{"compound": "Nd12C6I17", "space_group": "C2/c", "method": "r²SCAN+rVV10", "closest C–C contact distance [Å]": 1.38, "shortest Nd–C distance [Å]": 2.30, "shortest Nd–I distance [Å]": 3.03}
{"compound": "Ag1 Cd1 O8 S2", "space_group": "C2/m", "method": "r²SCAN shifted to the HSE06 gap", "long-wavelength refractive index": 2.00, "optical dielectric constant": 4.00, "refractive index at 589 nm": 2.13, "birefringence in the long-wavelength limit": 0.347, "birefringence at 589 nm": 1.548, "direct absorption onset at α = 1 μm⁻¹ [eV]": 1.79}
{"compound": "Ag5 Au5 Mg2", "space_group": "C2/m", "method": "DFT (r2SCAN)", "electric field gradient V_zz at Mg [×10²¹ V/m²]": 0.19, "electric field gradient asymmetry η at the magnesium nucleus": 0.79, "absolute value of eQV_zz/h at the magnesium nucleus [MHz]": 0.933, "highest NQR transition frequency for Mg [MHz]": 0.256}
{"compound": "Ce1 K1 O2", "space_group": "R-3m", "method": "r²SCAN+U", "compression modulus [GPa]": 73}